Computed values

the polar Pca2₁ phase of Hf$_{0.5}$Zr$_{0.5}$O$_2$ with 12.5 cat.% Gd and compensating vacancies on 3.12% of O sites (clamped to the polar phase's (001) plane at -2% biaxial strain, in its own lowest orientation, one quasi-random Hf14Zr14Gd4O62 cell) was studied in r2SCAN+rVV10 (remark: not checked against measurements), where its smallest pseudocubic lattice constant equals 4.985 Å, its intermediate pseudo-cubic cell parameter equals 5.162 Å and its maximum pseudocubic lattice parameter equals 5.308 Å.
Within optB86b-vdW on r2SCAN geometries, $\mathrm{Si_{i}}$ diffusion in Ta$_4$N$_3$ in I4/mmm, tetragonal (vacancy-ordered rock-salt structure) (remark: not checked against measurements; a lower path may be missing) is found to have a migration energy in the (001) plane of 4.47 eV, an E$_m$ (3D), upper bound of 5.89 eV and a formation energy of the highest transition state for Si migration, referenced to bulk Si of 8.11 eV.
Within binary-encounter-Bethe (BEB) theory on G0W0 levels//ωB97X-D3(BJ), gaseous TiOI (name: iodooxotitanium) (remark: not checked against measurements) is found to have an electron-impact ionization rate constant (Maxwellian EEDF, T$_e$ = 2 eV) of 6.2e-16 m³/s, an electron-impact ionization rate constant (Maxwellian EEDF, T$_e$ = 3 eV) of 4.3e-15 m³/s, an electron-impact ionization rate constant (Maxwellian EEDF, T$_e$ = 5 eV) of 2.3e-14 m³/s and an electron-impact ionization rate constant (Maxwellian EEDF, T$_e$ = 10 eV) of 9.8e-14 m³/s.
Within HISS, the C-on-Si substitutional center near the interface of SiO$_2$ with the polar basal planes of 4H-SiC (1.4 Å into the 4H-SiC from interface 2, the C face, (000-1), of 4H-SiC against SiO2) (remark: one site in one model; a metastable level in HSE06; includes a wider rearrangement of the stack; the same calculation in HSE06 missed its lab check) is found to have a Fermi level above the 4H-SiC VBM at which charge states +2 and +1 have equal formation energy of 1.43 eV.
Within a mean-field microkinetic model on rev-vdW-DF2 (worse than guessing on published processes), thermal ALD of Ni on Ni(111) from NiCp2, then H2 (doses: 10 Pa for 2 s then 100 Pa for 10 s, with 5 s purges) (remark: this model missed its lab check; the model has no sink for the precursor's carbon, so any that stays limits growth; no sign that the precursor is stable; the precursor may go on decomposing, so the real window may end far lower; the film may be impure) is found to have an atomic layer deposition window, upper temperature (scanned 50–400 °C) of 400 °C.
Within DD-PBE0 on HSE06 geometries, Y on La's site next to interstitial O in hexagonal La2O3 in P-3m1 (charge -1, spin 1/2, about Cs symmetry, nucleus: La with 7 O at 2.38 to 2.84 Å, 3.55 Å from the atom with the most spin, mean of 2 alike) (remark: this charge is never the stable one) is found to have an atomic spin population (Voronoi partitioning) of -0.003 electrons.
Within HSE06 ΔSCF on r2SCAN geometries, a lithium–boron defect pair ($\mathrm{Li_{i}}$–$\mathrm{B_{Ge}}$) in diamond-cubic Ge in Fd-3m, cubic (at the measured lattice, charge 0, atom: Ge with 1 B at 2.19 Å, 3 Ge at 2.47 to 2.54 Å and 1 Li at 2.64 Å, 2.2 Å from the defect) (remark: such values missed their lab check; one k-point can split like atoms by about 0.3 eV) is found to have a Ge 2p core-level shift relative to the perfect crystal of 0.04 eV.
Within transition-state theory on r2SCAN+rVV10, the reaction Si-O + CH3OH → Si-OCH3 + H-O of one molecule with one Si-O bond in CH$_2$-bridged OSG (SiCOH) with CH$_2$ at 25% of the bridging sites (modeled as Si$_{32}$C$_{16}$O$_{48}$H$_{32}$) (at one 1.64 Å bond picked for a low product, with the attacked Si bonded to 3 O and 1 C, and the leaving O to 2 Si at an angle of 135° to the bond) (remark: not checked against measurements; the glass is a bond-switching model; may be several orders of magnitude too high; no tunnelling or back reaction) is found to have a log10 of the first-order rate constant in s⁻¹ at 25 °C for a molecule adjacent to the bond of -13.3 and a log10 of the rate in s⁻¹, normalized per bond, at the equilibrium gas loading for 1 bar and 25 °C of -14.7.
Within RPBE//rev-vdW-DF2, Si-terminated HfSi(210) (lattice constants b < c < a) with adsorbed CO$_2$ (remark: the same calculation in rev-vdW-DF2 missed its lab check) is found to have an adsorption energy ΔE$_{ads}$ (exothermic negative) of -0.58 eV and a ΔE$_{form}$ with H$_2$O, CH$_4$ and H$_2$ gases as the energy reference of 1.44 eV.
Within HSE06, a tin–tin defect pair ($\mathrm{Sn_{Hf}}$–$\mathrm{Sn_{Hf}}$) in monoclinic HfO$_2$ in P2$_1$/c, monoclinic (charge +1, spin 1/2, about C1 symmetry, nucleus: O with 1 Sn at 2.17 Å and 2 Hf at 2.18 to 2.24 Å, with the most spin) is found to have a PAW-sphere p spin population of the atom of 0.644 electrons.
Within rev-vdW-DF2, the fragmentation of surface-bound Al(CH$_3$)$_2$Cl into Al(CH$_3$)Cl and CH$_3$ adsorbates on Al-terminated Al$_3$Ta(110) after preadsorption of 7.2 × 10¹⁴ Br atoms/cm² (1.4 nm² cell) (remark: this method missed its lab check on clean surfaces' barriers; the barrier may be far too high, as the path may not begin at the reactant's lowest pose; the surface itself rearranges; counts from the reactant's rearranged layer; the top may be too high, as its layer is in a higher form than the reactant's; may include a further rebuilding of the surface) is found to have a transition-state energy referenced to the vapour-phase reactant of 0.78 eV.
An Al atom (bonded to O and 2 C, and to O of the surface) of intact adsorbed AlMe2(OiPr) on α-cristobalite SiO$_2$(101) surface with 4.9 F atoms per nm² (coverage 0.61 per nm²) was studied in r2SCAN ΔSCF on r2SCAN+rVV10 geometries (remark: its lab check passed, but had no case like this; its calibration, in a metal, may not carry over), where its Al 2p3/2 core-level binding energy (CLBE, from the surface's pre-adsorption vacuum level, aligned to one measured peak) equals 80.00 eV.
Within r2SCAN+rVV10//rev-vdW-DF2, O$_2$ adsorbed on the Rh(211) surface with 1.7 preadsorbed acetylacetonate ligands per nm² (1.78 nm² cell, acac: acetylacetonate) (remark: the same calculation in rev-vdW-DF2 missed its lab check on clean surfaces; an adsorbed state may be short-lived; the slab's lower magnetic state isn't used) is found to have an adsorption energy ΔE$_{ads}$ (exothermic negative) of -2.19 eV.
Within B3LYP-D4/C-PCM, the first transition state in the aqueous cleavage of the Si-C bond of Si(OH)3-CH3 (a cluster model of a low-k organosilicate) by F⁻ (1 further explicit water, etchant at 1 mol/L, associative path; at this point: Si-F forms) is found to have a Si-C bond distance (bond to the leaving group) of 1.863 Å, a magnitude of the imaginary vibrational frequency of 155 cm⁻¹, a forming Si–F bond distance of 2.177 Å and an angle between the incoming and leaving groups at the reaction center of 85 degrees.
Within RPBE, H diffusion along the Σ11 (332)[1-10] symmetric tilt grain boundary in bcc Mo (remark: the same calculation in r2SCAN missed its lab check) is found to have an E$_m$ of interstitial H along [1-10] of 0.71 eV and an E$_m$ of interstitial H along [11-3] of 0.24 eV.
Within r2SCAN with HSE06 band edges, a bromine-for-phosphorus substitution ($\mathrm{Br_{P}}$) in ordered Ga$_{0.75}$Al$_{0.25}$P in P-43m, cubic (an ordered alloy) (remark: a charge may not be stable) is found to have a (+2/+1) thermodynamic transition level above the valence band edge of 1.78 eV, a (+2/+1) thermodynamic transition level below the conduction band edge of 0.50 eV, a (+1/0) thermodynamic transition level above the valence band edge of 2.01 eV and a (+1/0) thermodynamic transition level below the conduction band edge of 0.28 eV.
Within r2SCAN, a chromium-for-aluminum substitution ($\mathrm{Cr_{Al}}$) in rhombohedral LaAlO$_3$ (net spin 1 μB at charge +2 and 2 μB at charge +1) (remark: such values missed their lab check) is found to have a full width at half maximum of the emission band at 0 K for electron capture at charge +2 of 0.50 eV.
an added Fe atom in a-InGaZnO$_4$ (charge +3, mean over cells) was studied in r2SCAN+rVV10 on r2SCAN geometries (remark: not checked against measurements; a learned potential made the glass), where its energy barrier to migrate 10 Å from the most stable site equals 2.58 eV.
Within r2SCAN, diffusion of the pair of substitutional W and a vacancy on Al sites along the coincidence interface of Al3Sc(111) with O-terminated α-quartz SiO2(0001) (matched at 3:4 surface cells, rotated by 30°, SiO2 strained by 1.7% and 1.7%) (remark: this method missed its lab check; an idealized interface; the defect's lowest form includes an antisite, and might come apart; a lower structure may exist) is found to have a migration energy barrier in the [10-1] direction of 3.95 eV, a migration energy barrier in the [-12-1] direction of 3.95 eV, a minimum migration barrier over directions, relative to the bulk value of 1.61 eV and a migration barrier in the easiest direction minus the bulk's, plus the segregation energy of -0.93 eV.
N vacancy close to the GaN(0001)/HfO$_2$ interface (6.2 Å into the GaN from interface 2, the N face, (000-1), of GaN against HfO2, at a site bonded to 4 Ga) was studied in TASK (remark: one site in one model; shallow levels aren't counted), where its charge state with minimum formation energy at the GaN VBM equals 3 e and its charge state with the lowest formation energy for E$_F$ at the CBM of GaN equals -1 e.
A hydrogen–tungsten defect pair ($\mathrm{H_{i}}$–$\mathrm{W_{Hf}}$) in ordered Hf$_{0.5}$Zr$_{0.5}$O$_2$ in Pc, monoclinic (net spin 1 μB at charge -2 and 0 μB at charge -3, in a metastable form at charge -3) was studied in r2SCAN (remark: such energies were too low in their lab check), where its E$_{abs}$ for electron photoemission to the conduction band from q = -3 (vertical) equals 0.68 eV.
Within G0W0@ωB97X-D3(BJ)//ωB97X-D3(BJ), gaseous NbF5(AsH3) (name: (arsine)pentafluoroniobium) (remark: not checked against measurements) is found to have a BE of occupied level 1 (levels counted from the highest, degeneracies grouped) of 11.7 eV, a BE of occupied level 2 (levels counted from the highest, degeneracies grouped) of 14.2 eV, a BE of occupied level 3 (levels counted from the highest, degeneracies grouped) of 14.5 eV, a BE of occupied level 4 (levels counted from the highest, degeneracies grouped) of 14.8 eV, a BE of occupied level 5 (levels counted from the highest, degeneracies grouped) of 15.1 eV and a BE of occupied level 6 (levels counted from the highest, degeneracies grouped) of 15.4 eV.
Be on Si's site next to P on Si's site in 4H-SiC in P63mc (4H polytype, charge -1, on the Si site with 4 C at 1.88 to 1.89 Å and the Si site with 4 C at 1.89 to 1.90 Å, atom: Be with 4 C at 1.87 to 1.97 Å, part of the defect) was studied in r2SCAN, where its Be Bader charge q (ground state) equals 1.64 e.
The band of the bend of PH bonded to two In and P (the higher in wavenumber of 2 such; 4 modes per cell) on InP(100)-(2×2), ending in P dimers with one H each (1.4 nm² cell) was studied in r2SCAN+rVV10 (remark: not checked against measurements), where its infrared intensity I$_⊥$ (per cell, field perpendicular to the surface plane) equals 0.7 km/mol.